DFT results

1. ordered Mg0.125Cd0.125Zn0.75S in #111, neutral v(Zn) (site 1 of 3), 32-atom simulation cell: r²SCAN (remark: doubtful: the moment doesn't fit the electron count, so bands are partly filled on this k-mesh) total spin moment per cell 1.797 Bohr magnetons, highest spin moment of any atom 0.291 Bohr magnetons
2. Zr2TiSi2 in P4/mbm, V substituting for Ti, 1 in 6: PET-OMAD-S (machine-learned potential) substitutional energy 0.51 eV
3. Zn3AuPt2Y3, film, in (10-10) orientation,, thickness: approx. 13 Å: HSE theoretical VBM–CBM gap 0.00 eV
4. Ca2SnO4 (calcium orthostannate) in #55, (100) surface, thickness t = 11.5 Å: r²SCAN electron affinity χ 3.56 eV
5. Mg7In2 in P-31m, (10-11) surface, 8.1 Å film: GGA-PBEsol workfunction 3.76 eV
6. TiLi2Cs2O4 in #2, As(O) (site 2 of 4), substituted fraction x = 1/16: GGA-PBEsol total spin moment per cell 1 Bohr magnetons, highest spin moment of any atom 0.424 Bohr magnetons
7. Zn8Ag2Ir in #71, (010) surface, thickness t = 10.1 Å: OFR2 (remark: doubtful: it includes the strain energy of another functional's geometry) specific surface energy 1.09 J/m²
8. Ga5Pd in #140, Au(Pd), substituted fraction x = 1/4: r²SCAN (remark: doubtful) electronic density of states near the Fermi level (within about 0.4 eV) 0.211 states/eV per atom
9. KSrSb in P63/mmc: HSE theoretical VBM–CBM gap 1.06 eV
10. NiPt2Ge4 in #166, (11-20) surface, thickness t = 5.9 Å: HSE electronic density of states near the Fermi level (within about 0.2 eV) 0.362 states/eV per atom
11. Cu2Pd9Co in #123, neutral H(i), 48-atom simulation cell: GGA-PBEsol (remark: not the ground state; doubtful) total spin moment per cell 12.82 Bohr magnetons
12. Bi2SrS4 in #166: r2SCAN+D3(BJ) unit-cell edge length a 4.088 angstrom, length of lattice vector c 38.40 angstrom
13. Sn3Ru2Ti3 in #189, (10-10) surface, thickness t = 18.8 Å: MACE-MPA-0 (machine-learned potential) specific surface energy 1.62 J/m²
14. Al2ZnPtCa in #107, (100) surface, thickness t = 12.4 Å: r2SCAN+rVV10 specific surface energy 1.41 J/m²
15. Mg2Pd3Sn2 in R3m, (11-20) surface, 6.7 Å film: GGA-PBEsol specific surface energy 1.07 J/m²
16. Ti6Ni7Al16 in Fm-3m, neutral Ni-on-Al antisite (12-fold site), 29-atom cell: r²SCAN average nearest-neighbor outward relaxation at the defect site -0.033 angstrom, maximum atomic displacement in the host lattice 0.088 angstrom
17. Ni5Pt in #123, (101) surface, thickness t = 12.5 Å: HSE total magnetic moment per atom 0.83 Bohr magnetons per atom
18. ZrIn2Se3 in #11, As(Se) (3-fold site), substituted fraction x = 1/12: r2SCAN+rVV10 substitutional energy 1.26 eV
19. Y8C3NS4 in #166, neutral v(S) (site 1 of 2), 32-atom simulation cell, with respect to the elemental phases: GGA-PBEsol ΔE_f 4.72 eV
20. Pd3Se2 in #155, neutral Pd(Se), 45-atom host supercell, Pd-rich regime: PET-OMAD-S (machine-learned potential) ΔE_f 1.68 eV
21. SnTi4C2P in #187, (11-20) surface, thickness t = 6.3 Å: r²SCAN workfunction 3.74 eV
22. NbSrNO2 in #99, Ba(Sr), substituted fraction x = 1/8: r²SCAN substitutional energy 0.09 eV
23. Sc4AsTe3 in #65, Al(As), substituted fraction x = 1/4: DFT-LDA electronic density of states near the Fermi level (within about 0.4 eV) 0.570 states/eV per atom
24. Al3CuIr2Ru2 in #166, (11-20) surface, thickness t = 8.4 Å: HSE workfunction 4.91 eV
25. Pd2Pt2Fe11Mn in #38: r²SCAN electronic density of states near the Fermi level (within about 0.4 eV) 0.736 states/eV per atom, spin polarization near E_F -64.53 %, highest spin moment of any atom 3.722 Bohr magnetons
26. PdIr2Y3 in #65: HSE03 electronic density of states near the Fermi level (within about 0.4 eV) 0.383 states/eV per atom
27. Pd2ScY, film, in (110) orientation,, thickness ≈ 7 Å, Ni substituted for the outermost Pd: WC electronic density of states near the Fermi level (within about 0.2 eV) 0.670 states/eV per atom
28. AlGa2Ru3, film, in (010) orientation,, approximately 13 Å thick, {110} in cubic notation: r²SCAN theoretical VBM–CBM gap 0.00 eV
29. Al3Ru4W in #139: r²SCAN unit-cell edge length a 4.260 angstrom, length of lattice vector c 12.05 angstrom
30. SnCdPb2S4 in #25, neutral Sn(Cd), 32-atom simulation cell: MS-PBEl theoretical energy of the lowest unoccupied state relative to the highest occupied state 0.000 eV
31. Al6RhIr5 in #65, (010) surface, thickness t = 6.3 Å: SevenNet-0 (machine-learned potential) specific surface energy 1.92 J/m²
32. BiTeS2O in #129, (100) surface, thickness t = 11.8 Å: HSE workfunction 4.94 eV